Computed values

When phosphorus on the sulfur site (site 3 of 4) in triclinic Rb$_{2}$AgAsS$_{4}$ [P-1] (1 in every 16 substituted) is calculated with r2SCAN+D3(BJ)-ATM, the net μ$_{spin}$ per cell is 1 Bohr magnetons and the max. atomic spin moment m$_{s}$ is 0.329 Bohr magnetons.
When chlorine on the selenium site (site 4 of 4) in trigonal Ta$_{2}$CrSe$_{4}$Te$_{2}$ [P3m1] (Cl doping level: 6.25%) is calculated with r2SCAN+rVV10 (remark: doubtful: the cells may be in different spin or electronic states, so their differences needn't come from the stated change), the net μ$_{spin}$ per cell is 10.57 Bohr magnetons.
We ran MS2 on arsenic on the sulfur site in monoclinic Li$_{2}$PbSnS$_{2}$Se$_{2}$ [C2] (1 in every 8 substituted) and found that its net μ$_{spin}$ per cell is 1 Bohr magnetons and its max. atomic spin moment m$_{s}$ is 0.286 Bohr magnetons.
We ran GGA-PBEsol on a neutral iodine self-interstitial in trigonal cesium lithium chromium iodide Cs$_{2}$LiCrI$_{6}$ [P-3m1] (simulation box of 30 atoms) and found that its net μ$_{spin}$ per cell is 10 Bohr magnetons and its max. atomic spin moment m$_{s}$ is 3.067 Bohr magnetons.
When manganese on the copper site in stannite copper cadmium tin selenide (Mn doping level: 25%) is calculated with DFT-LDA (remark: doubtful: the moment doesn't fit the electron count, so bands are partly filled on this k-mesh), the net μ$_{spin}$ per cell is 4.126 Bohr magnetons and the max. atomic spin moment m$_{s}$ is 3.643 Bohr magnetons.
We ran r2SCAN meta-GGA on a neutral Te vacancy (next to 4 Sc) in CsSc3Cu2Te6 [C2/m] (36-atom cell) (remark: doubtful: the moment doesn't fit the electron count, so bands are partly filled on this k-mesh) and found that its net μ$_{spin}$ per cell is 1.241 Bohr magnetons and its max. atomic spin moment m$_{s}$ is 0.142 Bohr magnetons.
When lead on the vanadium site in tetragonal YVO$_{4}$ (yttrium orthovanadate) [I4$_{1}$/amd] (1 in every 6 substituted) is calculated with GGA-PBEsol (remark: doubtful), the net μ$_{spin}$ per cell is 0.997 Bohr magnetons and the max. atomic spin moment m$_{s}$ is 0.138 Bohr magnetons.
When tantalum on the tungsten site in a sheet of silver tungsten selenide Ag$_{2}$WSe$_{4}$ (1 in every 4 substituted) is calculated with r2SCAN+rVV10 (remark: doubtful), the net μ$_{spin}$ per cell is 0.500 Bohr magnetons and the max. atomic spin moment m$_{s}$ is 0.048 Bohr magnetons.
We ran GGA-PBEsol on lutetium on the lanthanum site in rhombohedral lithium lanthanum iron oxide LiLa$_{2}$FeO$_{6}$ [R-3] (Lu doping level: 12.5%) (remark: not the ground state) and found that its net μ$_{spin}$ per cell is 12 Bohr magnetons and its max. atomic spin moment m$_{s}$ is 2.222 Bohr magnetons.
When a neutral mercury vacancy in monoclinic cadmium mercury oxide Cd$_{2}$HgO$_{3}$ [Cm] (simulation box of 30 atoms) is calculated with GGA-PBEsol (remark: doubtful: the moment doesn't fit the electron count, so bands are partly filled on this k-mesh), the net μ$_{spin}$ per cell is 1.481 Bohr magnetons and the max. atomic spin moment m$_{s}$ is 0.167 Bohr magnetons.
We ran r2SCAN meta-GGA on a neutral aluminum vacancy in orthorhombic indium gallium aluminum nitride InGa$_{3}$AlN$_{5}$ [Imm2] (simulation box of 50 atoms) and found that its net μ$_{spin}$ per cell is 3 Bohr magnetons and its max. atomic spin moment m$_{s}$ is 0.602 Bohr magnetons.
When manganese on the niobium site in trigonal intermetallic Ti$_{2}$NbRu$_{6}$Al$_{3}$ [P-3m1] (1 in every 4 substituted) is calculated with HSE06 hybrid DFT (remark: doubtful), the net μ$_{spin}$ per cell is 2.124 Bohr magnetons.
When silver on the molybdenum site in scheelite-type strontium molybdate [I4$_{1}$/a] (1 in every 4 substituted) is calculated with PBEsol+SOC, the net μ$_{spin}$ per cell is 2.993 Bohr magnetons, the max. atomic spin moment m$_{s}$ is 0.575 Bohr magnetons and the maximum absolute local orbital moment is 0.009 Bohr magnetons.
When P substituting for S (site 1 of 2) in Ag2Ga2S3Te [C2] (1 in 12) is calculated with GGA-PBEsol (remark: doubtful), the net μ$_{spin}$ per cell is 0.325 Bohr magnetons and the max. atomic spin moment m$_{s}$ is 0.075 Bohr magnetons.
We ran r2SCAN+rVV10 on platinum on the manganese site in trigonal barium manganese tungsten oxide Ba$_{3}$Mn$_{2}$WO$_{9}$ [P-3m1] (1 in every 4 substituted) and found that its net μ$_{spin}$ per cell is 13 Bohr magnetons and its max. atomic spin moment m$_{s}$ is 4.026 Bohr magnetons.
When a neutral fluorine vacancy in cubic rubidium cadmium nickel fluoride Rb$_{2}$CdNiF$_{6}$ [Fm-3m] (simulation box of 30 atoms) is calculated with GGA-PBEsol (remark: not the ground state), the net μ$_{spin}$ per cell is 5 Bohr magnetons and the max. atomic spin moment m$_{s}$ is 1.623 Bohr magnetons.
We ran GGA-PBEsol on a neutral magnesium vacancy (site 2 of 3) in monoclinic magnesium zinc oxide Mg$_{5}$Zn$_{3}$O$_{8}$ [P2/m] (simulation box of 32 atoms) (remark: doubtful: the moment doesn't fit the electron count, so bands are partly filled on this k-mesh) and found that its net μ$_{spin}$ per cell is 1.881 Bohr magnetons and its max. atomic spin moment m$_{s}$ is 0.203 Bohr magnetons.
We ran TM on sulfur on the phosphorus site (site 2 of 5) in rhombohedral In$_{6}$AlP$_{5}$Sb$_{2}$ [R3m] (S doping level: 5%) (remark: doubtful) and found that its net μ$_{spin}$ per cell is 0.164 Bohr magnetons and its max. atomic spin moment m$_{s}$ is 0.011 Bohr magnetons.
When a neutral Ga vacancy (site 1 of 4) in InGa4N5 [Cm] (30-atom cell) is calculated with PBEsol+SOC, the net μ$_{spin}$ per cell is 3 Bohr magnetons, the max. atomic spin moment m$_{s}$ is 0.462 Bohr magnetons and the maximum absolute local orbital moment is 0.000 Bohr magnetons.
When yttrium on the gadolinium site in zircon gadolinium vanadate (1 in every 6 substituted) is calculated with r2SCAN meta-GGA, the net μ$_{spin}$ per cell is 35 Bohr magnetons and the max. atomic spin moment m$_{s}$ is 6.751 Bohr magnetons.
When a neutral Ga-on-As antisite (next to 4 Ga) in In3Ga4P5As2 [Cm] (42-atom cell) is calculated with GGA-PBEsol (remark: doubtful: it relaxed to a cell whose proportions differ from the given one's by over 8%), the net μ$_{spin}$ per cell is 0.192 Bohr magnetons and the max. atomic spin moment m$_{s}$ is 0.035 Bohr magnetons.
We ran OFR2 on strontium on the sodium site in orthorhombic Na$_{2}$UO$_{4}$ (sodium monouranate) [Pbam] (1 in every 8 substituted) and found that its net μ$_{spin}$ per cell is 1 Bohr magnetons and its max. atomic spin moment m$_{s}$ is 0.293 Bohr magnetons.
We ran GGA-PBEsol on a neutral cadmium vacancy (site 1 of 7) in rhombohedral Cd$_{7}$S$_{2}$Te$_{5}$ [R3m] (simulation box of 42 atoms) (remark: doubtful) and found that its net μ$_{spin}$ per cell is 0.273 Bohr magnetons and its max. atomic spin moment m$_{s}$ is 0.058 Bohr magnetons.
We ran vdW-DF-cx on a neutral gallium vacancy (site 1 of 2) in monoclinic Mg$_{3}$Ga$_{2}$GeO$_{8}$ [Cm] (simulation box of 28 atoms) and found that its net μ$_{spin}$ per cell is 2.998 Bohr magnetons and its max. atomic spin moment m$_{s}$ is 0.548 Bohr magnetons.
We ran r2SCAN meta-GGA on Au substituting for Pd in MnFe3PdNi [Pm] (1 in 6) (remark: doubtful: a reported test of magnetic order or of stability may not show what is said of it) and found that its net μ$_{spin}$ per cell is 81.39 Bohr magnetons and its max. atomic spin moment m$_{s}$ is 3.663 Bohr magnetons.
When As substituting for Te in Mg2SiTe4 [I-42m] (1 in 20) is calculated with PBEsol+SOC, the net μ$_{spin}$ per cell is 0.990 Bohr magnetons, the max. atomic spin moment m$_{s}$ is 0.311 Bohr magnetons and the maximum absolute local orbital moment is 0.010 Bohr magnetons.
When a neutral H interstitial in Cs2HfBrI5 [I4mm] (36-atom cell) is calculated with GGA-PBEsol (remark: doubtful), the net μ$_{spin}$ per cell is 1 Bohr magnetons.
We ran GGA-PBEsol on neutral platinum on the zinc site in tetragonal intermetallic Fe$_{2}$Pt$_{9}$Zn [P4/mmm] (simulation box of 48 atoms) (remark: doubtful) and found that its net μ$_{spin}$ per cell is 33.29 Bohr magnetons.
When a neutral indium vacancy (next to 3 As and 1 Sb) in monoclinic In$_{4}$Al$_{3}$As$_{4}$Sb$_{3}$ [Cm] (simulation box of 42 atoms) is calculated with r2SCAN+D3(BJ) (remark: doubtful), the net μ$_{spin}$ per cell is 0.109 Bohr magnetons and the max. atomic spin moment m$_{s}$ is 0.009 Bohr magnetons.
When Ta substituting for Pb in Mg2PbMnO6 [R3] (1 in 4) is calculated with r2SCAN meta-GGA, the net μ$_{spin}$ per cell is 13 Bohr magnetons and the max. atomic spin moment m$_{s}$ is 2.928 Bohr magnetons.
When lead on the lithium site in cubic sodium lithium rhodium hydride Na$_{2}$LiRhH$_{6}$ [Fm-3m] (1 in every 4 substituted) is calculated with GGA-PBEsol (remark: doubtful), the net μ$_{spin}$ per cell is 0.418 Bohr magnetons and the max. atomic spin moment m$_{s}$ is 0.078 Bohr magnetons.
We ran PBEsol+U on vanadium on the titanium site in cubic calcium palladium titanium oxide CaPd$_{3}$Ti$_{4}$O$_{12}$ [Im-3] (1 in every 8 substituted) and found that its net μ$_{spin}$ per cell is 1.015 Bohr magnetons and its max. atomic spin moment m$_{s}$ is 1.164 Bohr magnetons.